Calculated properties

r2SCAN+rVV10 predicts that Mg(HSeO3)2·4H2O (space group C2/c, No. 15) has a rms displacement at 298 K (Se, a) of 0.125 Å, a rms displacement at 298 K (Se, b) of 0.130 Å, a rms displacement at 298 K (Se, c) of 0.114 Å, a rms displacement at 298 K (O, a) of 0.157 Å, a rms displacement at 298 K (O, b) of 0.163 Å and a rms displacement at 298 K (O, c) of 0.156 Å.

r2SCAN+U predicts that BiCaFeLaO6 (space group Pc, No. 7) has a rms displacement at 298 K (Ca, a) of 0.090 Å, a rms displacement at 298 K (Ca, b) of 0.085 Å, a rms displacement at 298 K (Ca, c) of 0.099 Å, a rms displacement at 298 K (La, a) of 0.082 Å, a rms displacement at 298 K (La, b) of 0.079 Å and a rms displacement at 298 K (La, c) of 0.083 Å.

r2SCAN+U predicts that Sr4MnF10 (space group I4/m) has a rms displacement at 298 K (Sr, c) of 0.087 Å, a rms displacement at 298 K (Sr, perpendicular to c) of 0.085 Å, a rms displacement at 298 K (Mn, c) of 0.100 Å, a rms displacement at 298 K (Mn, perpendicular to c) of 0.101 Å, a rms displacement at 298 K (F, c) of 0.120 Å and a rms displacement at 298 K (F, perpendicular to c) of 0.117 Å.

r2SCAN+U predicts that colquiriite-type CaCrF6Li has a rms displacement at 298 K (F, c) of 0.117 Å and a rms displacement at 298 K (F, perpendicular to c) of 0.109 Å.

r2SCAN meta-GGA predicts that Al5Co6Si (space group Cmmm, No. 65) has a rms displacement at 298 K (Co, a) of 0.059 Å, a rms displacement at 298 K (Co, b) of 0.059 Å, a rms displacement at 298 K (Co, c) of 0.057 Å, a rms displacement at 298 K (Al, a) of 0.062 Å, a rms displacement at 298 K (Al, b) of 0.062 Å and a rms displacement at 298 K (Al, c) of 0.060 Å.

r2SCAN meta-GGA predicts that Ca3Ga3O14SbSi2 (space group P321, No. 150) has a rms displacement at 298 K (Ca, c) of 0.097 Å, a rms displacement at 298 K (Ca, perpendicular to c) of 0.136 Å, a rms displacement at 298 K (Ga, c) of 0.075 Å, a rms displacement at 298 K (Ga, perpendicular to c) of 0.082 Å, a rms displacement at 298 K (Sb, c) of 0.062 Å and a rms displacement at 298 K (Sb, perpendicular to c) of 0.072 Å.

r2SCAN+rVV10 gives GdRbTe4 (space group P4/nbm, No. 125) a rms displacement at 298 K (Rb, c) of 0.147 Å, a rms displacement at 298 K (Rb, perpendicular to c) of 0.164 Å, a rms displacement at 298 K (Gd, c) of 0.142 Å, a rms displacement at 298 K (Gd, perpendicular to c) of 0.099 Å, a rms displacement at 298 K (Te, c) of 0.147 Å and a rms displacement at 298 K (Te, perpendicular to c) of 0.111 Å.

r2SCAN meta-GGA predicts that BaCuLaS3 (space group Pnma, No. 62) has a rms displacement at 298 K (Cu, a) of 0.111 Å, a rms displacement at 298 K (Cu, b) of 0.127 Å, a rms displacement at 298 K (Cu, c) of 0.114 Å, a rms displacement at 298 K (S, a) of 0.090 Å, a rms displacement at 298 K (S, b) of 0.091 Å and a rms displacement at 298 K (S, c) of 0.095 Å.

r2SCAN meta-GGA gives CoScSi (space group Pnma, No. 62) a rms displacement at 298 K (Sc, a) of 0.070 Å, a rms displacement at 298 K (Sc, b) of 0.069 Å, a rms displacement at 298 K (Sc, c) of 0.072 Å, a rms displacement at 298 K (Co, a) of 0.066 Å, a rms displacement at 298 K (Co, b) of 0.062 Å and a rms displacement at 298 K (Co, c) of 0.066 Å.

r2SCAN+rVV10 gives CsSe4Y (space group P4/nbm, No. 125) a rms displacement at 298 K (Cs, c) of 0.129 Å, a rms displacement at 298 K (Cs, perpendicular to c) of 0.162 Å, a rms displacement at 298 K (Y, c) of 0.122 Å, a rms displacement at 298 K (Y, perpendicular to c) of 0.092 Å, a rms displacement at 298 K (Se, c) of 0.125 Å and a rms displacement at 298 K (Se, perpendicular to c) of 0.105 Å.

r2SCAN meta-GGA gives Fe2Al3Si3 (space group P21/c) a rms displacement at 298 K (Si, a) of 0.068 Å, a rms displacement at 298 K (Si, b) of 0.095 Å and a rms displacement at 298 K (Si, c) of 0.065 Å.

r2SCAN meta-GGA predicts that CaGeO6Se (space group P-31c, No. 163) has a rms displacement at 298 K (O, c) of 0.081 Å and a rms displacement at 298 K (O, perpendicular to c) of 0.074 Å.

r2SCAN meta-GGA predicts that NaCa2Al2(PO4)2(OH)F4·2H2O (space group P21/m, No. 11) has a rms displacement at 298 K (Na, a) of 0.108 Å, a rms displacement at 298 K (Na, b) of 0.087 Å, a rms displacement at 298 K (Na, c) of 0.141 Å, a rms displacement at 298 K (Ca, a) of 0.085 Å, a rms displacement at 298 K (Ca, b) of 0.086 Å and a rms displacement at 298 K (Ca, c) of 0.080 Å.

r2SCAN meta-GGA gives B2CaS4 (space group Cccm, No. 66) a rms displacement at 298 K (Ca, a) of 0.116 Å, a rms displacement at 298 K (Ca, b) of 0.098 Å, a rms displacement at 298 K (Ca, c) of 0.097 Å, a rms displacement at 298 K (B, a) of 0.075 Å, a rms displacement at 298 K (B, b) of 0.091 Å and a rms displacement at 298 K (B, c) of 0.091 Å.

r2SCAN+U predicts that CaCo2F6 (space group P-31m, No. 162) has a rms displacement at 298 K (Ca, c) of 0.084 Å, a rms displacement at 298 K (Ca, perpendicular to c) of 0.092 Å, a rms displacement at 298 K (Co, c) of 0.105 Å, a rms displacement at 298 K (Co, perpendicular to c) of 0.082 Å, a rms displacement at 298 K (F, c) of 0.123 Å and a rms displacement at 298 K (F, perpendicular to c) of 0.110 Å.

r2SCAN+rVV10 predicts that PdSiS3 (space group C2/m) has a rms displacement at 298 K (S, a) of 0.144 Å, a rms displacement at 298 K (S, b) of 0.087 Å and a rms displacement at 298 K (S, c) of 0.111 Å.

r2SCAN meta-GGA gives N3NaSi2 (space group Cmc21, No. 36) a rms displacement at 298 K (N, a) of 0.064 Å, a rms displacement at 298 K (N, b) of 0.065 Å and a rms displacement at 298 K (N, c) of 0.064 Å.

r2SCAN meta-GGA predicts that Al10Ge2O19 (space group Cmc21) has a rms displacement at 298 K (Al, a) of 0.058 Å, a rms displacement at 298 K (Al, b) of 0.067 Å, a rms displacement at 298 K (Al, c) of 0.065 Å, a rms displacement at 298 K (Ge, a) of 0.057 Å, a rms displacement at 298 K (Ge, b) of 0.059 Å and a rms displacement at 298 K (Ge, c) of 0.065 Å.

r2SCAN meta-GGA gives V-phase Nb4Ni4Si7 a rms displacement at 298 K (Nb, c) of 0.057 Å, a rms displacement at 298 K (Nb, perpendicular to c) of 0.055 Å, a rms displacement at 298 K (Ni, c) of 0.058 Å, a rms displacement at 298 K (Ni, perpendicular to c) of 0.068 Å, a rms displacement at 298 K (Si, c) of 0.075 Å and a rms displacement at 298 K (Si, perpendicular to c) of 0.062 Å.

r2SCAN meta-GGA predicts that ErNbO4 (space group C2/c) has a rms displacement at 298 K (Er, a) of 0.065 Å, a rms displacement at 298 K (Er, b) of 0.063 Å, a rms displacement at 298 K (Er, c) of 0.066 Å, a rms displacement at 298 K (Nb, a) of 0.061 Å, a rms displacement at 298 K (Nb, b) of 0.067 Å and a rms displacement at 298 K (Nb, c) of 0.058 Å.

r2SCAN meta-GGA predicts that O11Tb2Te4 (space group C2/c, No. 15) has a rms displacement at 298 K (O, a) of 0.093 Å, a rms displacement at 298 K (O, b) of 0.098 Å and a rms displacement at 298 K (O, c) of 0.104 Å.

r2SCAN+rVV10 gives Ba2S4Si (space group Pnma, No. 62) a rms displacement at 298 K (Ba, a) of 0.110 Å, a rms displacement at 298 K (Ba, b) of 0.125 Å, a rms displacement at 298 K (Ba, c) of 0.149 Å, a rms displacement at 298 K (Si, a) of 0.094 Å, a rms displacement at 298 K (Si, b) of 0.092 Å and a rms displacement at 298 K (Si, c) of 0.098 Å.

r2SCAN+U gives MnO6SnZr (space group P42nm, No. 102) a rms displacement at 298 K (O, c) of 0.066 Å and a rms displacement at 298 K (O, perpendicular to c) of 0.077 Å.

r2SCAN meta-GGA gives BrF3RbSb (space group P-1, No. 2) a rms displacement at 298 K (Br, a) of 0.198 Å, a rms displacement at 298 K (Br, b) of 0.162 Å, a rms displacement at 298 K (Br, c) of 0.167 Å, a rms displacement at 298 K (F, a) of 0.158 Å, a rms displacement at 298 K (F, b) of 0.186 Å and a rms displacement at 298 K (F, c) of 0.178 Å.